Calculated properties

| crystal | space group | case | functional | result |
|---|---|---|---|---|
| cubic TaBaSbO₆ | F-43m | - | DFT-PBE | volume 14.3 Å^3/atom |
| trigonal ordered Hg₀.₅Zn₀.₅Te | P3m1 | uniaxially strained by +1.5% along [0001], zero transverse strain | Stillinger-Weber (force field) | wavenumber of the lowest-lying optical phonon at the Brillouin zone centre (negative if imaginary) 46.62 cm^-1 |